r2SCAN+rVV10//rev-vdW-DF2 predicts that the reaction AlH3(N(CH3)3)* → AlH3* + N(CH3)3* on Al-terminated θ-CuAl2(001) precovered with 2.2 acac per nm² (1.83 nm² cell, acac: acetylacetonate) (remark: the same calculation in rev-vdW-DF2 missed its lab check on clean surfaces' barriers; the layer has a lower arrangement that the search missed; the surface itself rearranges; the layer rearranges into a higher form than its reference, and a lower one may exist; only an estimate, as no saddle converged) has a transition-state energy relative to the gas-phase reactant of -0.36 eV.
rev-vdW-DF2 gives the reaction Rh(acac)(CO)2* → Rh(acac)(CO)* + CO* on Rh(111) precovered with 10.2 O per nm² (1.57 nm² cell, acac: acetylacetonate) (remark: this method missed its lab check on clean surfaces' barriers; any barrier to entering the layer is left out; DFT didn't follow the whole path) a transition-state energy relative to the gas-phase reactant of -0.76 eV.
RPBE//rev-vdW-DF2 predicts that BH3(ads) → BH2(ads) + H(ads) on Ru(0001) at a Cl precoverage of 5.9 nm⁻² (1.02 nm² cell) (remark: any barrier to entering the layer is left out) has a transition-state energy relative to the gas-phase reactant of -1.30 eV.
RPBE//rev-vdW-DF2 gives dissociation of adsorbed cyclo[C(CH2CH3)CH2CH2CH2CH] into cyclo[C(CH2CH3)CH2CH2CHCH]* and H* on Al/Co-terminated CoAl(110) a transition-state energy relative to the gas-phase reactant of 0.80 eV.
optB88-vdW//rev-vdW-DF2 predicts that the reaction Mo((CH3)3CN)2(N(CH3)2)2* → Mo(CH3C(CH2)(CH3)N)((CH3)3CN)(N(CH3)2)2* + H* on Mo(110) precovered with 1.1 (CH3)3CN per nm² (1.75 nm² cell) (remark: the same calculation in rev-vdW-DF2 missed its lab check on clean surfaces' barriers) has a transition-state energy relative to the gas-phase reactant of -3.43 eV and a change in transition-state energy from the clean surface, with both energies relative to the gas of 0.40 eV.
RPBE//rev-vdW-DF2 gives the reaction HCl* → Cl* + H* on Ni/Si-terminated NiSi(111) precovered with 3.5 Cl per nm² (1.16 nm² cell) a transition-state energy relative to the gas-phase reactant of 0.60 eV and a change in transition-state energy from the clean surface, with both energies relative to the gas of 0.42 eV.
rev-vdW-DF2 gives the reaction SiCl3N(C(CH3)(NCH3))(CH3)* → Me-amd* + SiCl3* on Si-terminated NiSi2(111) (Me-amd: N,N'-dimethylacetamidinate) (remark: this method missed its lab check; only an estimate, as no saddle converged) a transition-state energy relative to the gas-phase reactant of 0.41 eV.
optB88-vdW//rev-vdW-DF2 predicts that the surface reaction SiCl3CH2CHCH2_ads → SiCl2CH2CHCH2_ads + Cl_ads on CoSi(100), Co/Si termination (remark: the same calculation in rev-vdW-DF2 missed its lab check; DFT didn't follow the whole path) has a transition-state energy relative to the gas-phase reactant of -1.32 eV.
RPBE//rev-vdW-DF2 predicts that the elementary step SiF3N(CH3)2* + * → N(CH3)2* + SiF3* on Si-terminated NbSi2(10-12) (remark: DFT didn't follow the whole path) has a transition-state energy relative to the gas-phase reactant of 1.13 eV.
RPBE//rev-vdW-DF2 predicts that the reaction SiH3OCH(CH3)2* → SiH2OCH(CH3)2* + H* on Si-terminated C54-TiSi2(111) has a transition-state energy relative to the gas-phase reactant of 0.35 eV.
RPBE//rev-vdW-DF2 predicts that H2O* → OH* + H* on O-precovered, Al-terminated RuAl(100) (20.5 O/nm²) (1.07 nm² cell) (remark: the layer has a lower arrangement that the search missed; the barrier may be too high, as the path starts above the reactants' lowest state; the surface itself rearranges; the layer rearranges into a higher form than its reference, and a lower one may exist; may include a further rebuilding of the surface) has a transition-state energy relative to the gas-phase reactant of 1.50 eV and a change in transition-state energy from the clean surface, with both energies relative to the gas of 1.33 eV.
r2SCAN+rVV10//rev-vdW-DF2 predicts that the reaction Si2H6* → 2 SiH3* on Mo/Si-terminated tetragonal MoSi2(110) (remark: the same calculation in rev-vdW-DF2 missed its lab check; it probably has a faster way to split) has a transition-state energy relative to the gas-phase reactant of -1.85 eV.